r2SCAN+rVV10 gives the etch step (*C)2(*CH)CH + HF(g) → (*C)2CHF + *CH2 (HF breaking the C-C dimer bond) on dimer-reconstructed diamond(100)-(2×1) capped with one H per dimer atom (1.01 nm² cell) a length of the new carbon–fluorine bond in the reaction product of 1.44 angstrom and a length of the new carbon–hydrogen bond in the reaction product of 1.07 angstrom.